Formula; Space group; System; Method; Result
SrNiSe2; Cmcm; -; GGA-PBEsol; computed band gap Eg 0.00 eV
SrCuBiS3(001) slab; P2_1/m; 8.4 Å film; HSE; ionization potential (IP) 5.34 eV
In5Ga3Te4Se4; Cm; -; HSE06+D3(BJ); "computed widest band gap in the vicinity of the Fermi level 0.921 eV; computed E_LUMO − E_HOMO 0.921 eV"
TiSn2; Fddd; neutral titanium vacancy, 36-atom cell, Ti-rich; GGA-PBEsol; defect formation enthalpy ΔHf 1.82 eV